crystal	space group	functional	result
Sc6Si2TeSe3	C2/m, monoclinic	DFT-r2SCAN	Fermi-level density of states g(EF) in the presence of SOC 0.33 per eV per atom
Nb3Ta2B6	Cmmm, orthorhombic	DFT-r2SCAN	Fermi-level density of states g(EF) in the presence of SOC 0.25 per eV per atom; atomisation energy per atom including spin-orbit effects 7.33 eV per atom
Pt9NiV2	P4/mmm, tetragonal	DFT-r2SCAN	Fermi-level density of states g(EF) in the presence of SOC 0.92 per eV per atom; atomisation energy per atom including spin-orbit effects 5.40 eV per atom
Hf4AuZn3	Pmm2	DFT-r2SCAN	Fermi-level density of states g(EF) in the presence of SOC 0.71 per eV per atom
SnGa4Pd3Sr2	P-4m2, tetragonal	DFT-r2SCAN	Fermi-level density of states g(EF) in the presence of SOC 0.49 per eV per atom
ZrPt2Cu	Pmmn	DFT-r2SCAN	Fermi-level density of states g(EF) in the presence of SOC 0.36 per eV per atom; atomisation energy per atom including spin-orbit effects 5.82 eV per atom
SnCu3SeS3	Cm, monoclinic	DFT-r2SCAN	Fermi-level density of states g(EF) in the presence of SOC 0.50 per eV per atom
Y8Te4SeS3	R-3m	r²SCAN+rVV10	Fermi-level density of states g(EF) in the presence of SOC 0.31 per eV per atom